First-principles data

orthorhombic CsO(010)/trigonal HfS₂(0001) by r²SCAN+rVV10 => ideal work of separation (W_sep) 0.47 J m⁻², shortest distance across the interface 3.03 Å, interface dipole potential -2.58 eV
Pd3Tl on amorphous HfO2 by r2SCAN meta-GGA (remark: a learned potential made the glass) => electrode work function (WF) after interface cleavage 4.352 eV, work of separation with slabs frozen at the interface geometry 0.716 J m⁻²
orthorhombic BaPdS₂(010)/orthorhombic BaSiO₃(001) by r²SCAN+rVV10 => ideal work of separation (W_sep) 0.81 J m⁻², shortest distance across the interface 2.56 Å, interface dipole potential 0.23 eV
largely disordered RuZr–a-Al₂O₃ interface, with 4.5 interfacial O atoms per nm² by r²SCAN with HSE06 band edges (remark: a learned potential made the glass; doubtful) => p-SBH 4.657 eV
RhGa/O-terminated diamond(110) interface by r²SCAN with HSE06 band edges (remark: this method failed its lab check) => n-SBH 3.73 eV, p-SBH 1.56 eV
cubic LaPt₂(111)/rhombohedral ZnSnF₆(01-12) by r²SCAN+rVV10 (remark: this method failed a lab check: work of separation) => ideal work of separation (W_sep) 3.32 J m⁻²
P4132 Nb3Al2C(100) on I-42d CuAlTe2(110) by r²SCAN+rVV10 (remark: this method failed a lab check: work of separation) => ideal work of separation (W_sep) 1.83 J m⁻²
hexagonal Tc(10-10)/anti-ThCr2Si2-type Gd₂BiO₂(101) by r²SCAN+rVV10 => ideal work of separation (W_sep) 1.93 J m⁻², shortest distance across the interface 2.06 Å, contact potential difference Φ(Tc) − Φ(Gd₂BiO₂) 0.97 eV
Ni(111)/matlockite-type LaOBr(001) stack by r²SCAN+rVV10 (remark: this method failed a lab check: a work of adhesion's change between two substrates) => separation work 0.54 J m⁻², min(W_sep, 2γ_metal) 0.54 J m⁻², θc 141 deg
a-Ta₀.₈Zr₀.₂O₂.₄/SiGe₃ insulator-semiconductor interface by dielectric-dependent PBE0 (remark: a learned potential made the glass; this method failed its lab check) => theoretical electronic band gap of the insulating layer 5.563 eV
orthorhombic Ca₂SiO₄(100)/hexagonal CdSe(11-20) by r²SCAN+rVV10 => ideal work of separation (W_sep) 0.53 J m⁻², shortest distance across the interface 2.32 Å, interface dipole potential -1.57 eV
cubic MgAu(111)/cubic RuS₂(100) by r²SCAN+rVV10 (remark: this method failed a lab check: work of separation) => ideal work of separation (W_sep) 1.40 J m⁻²